r²SCAN+U predicts that V2Co3O8 (Cmc2_1) has a percent change in lattice parameter a per 1% change in volume of 0.40, a percentage b-axis strain at 1% volumetric strain of 0.30 and a Δc/c (%) per 1% ΔV/V of 0.30.